Computed values

We ran PBEsol on r²SCAN geometries on shear displacement of 1/2[1-10] across the (111) slip plane in CdTe (F-43m) (cut through the narrowly spaced double layer, i.e. the glide set) (remark: not checked against measurements) and found that its γ_us (normal relaxation only) is 1658 mJ/m².
When a Si_Hf-C_O pair in monoclinic HfO2 (P21/c) (charge -2, on the O site with 4 Hf at 2.14 to 2.25 Å, atom: Si with 3 O at 1.67 to 1.80 Å and 1 C at 1.84 Å, part of the defect) is calculated with PBEsol ΔSCF on r²SCAN geometries (remark: such values missed their lab check; the frozen core may make Si's shifts 10 to 20% too large), the Si 2p binding energy minus that of silicon substituting for hafnium in charge state 0 is -1.60 eV.
We ran rev-vdW-DF2 on O2 adsorbate on TiN(111) with a mixed O/O-H termination (2:1) that completely fills the next-layer N sites (non-dissociative adsorption, θ = 1.08 nm⁻²) (remark: not checked against measurements; an idealized termination; at best metastable, as a reacted form is lower in r2SCAN+rVV10; a bond of the surface opens) and found that its E_ad (negative values indicate attraction to the surface) is -2.24 eV.
We ran transition-state theory on r²SCAN+rVV10 (no better than guessing on published processes) on the initial uptake of tricarbonyl(trimethylenemethane)ruthenium after the inhibitor (dimethylamino)trimethylsilane (100 Pa; a full layer wherever it stays) on bare Ru(0001) vs. a-HfO2 (6.7 OH/nm²) (partial pressure of the precursor: 10 Pa) (remark: this method missed its lab check on sticking probabilities; first steps on ideal surfaces, not a film's selectivity; one patch of a glass that a learned potential made; the limits are for a further step that takes 1 s or no time; this approach missed its lab check on selectivity; uptake on HfO2 is rough; uptake on Ru(0001) is rough) and found that its lower bound on the orders of magnitude by which uptake is faster on Ru(0001) than on HfO2 at 150 °C is 9.5, its lower bound on the orders of magnitude by which uptake is faster on Ru(0001) than on HfO2 at 250 °C is 7.7, its upper limit of the common logarithm of the uptake rate on Ru(0001) divided by that on HfO2, 150 °C is 10.8 and its upper limit of the common logarithm of the uptake rate on Ru(0001) divided by that on HfO2, 250 °C is 11.2.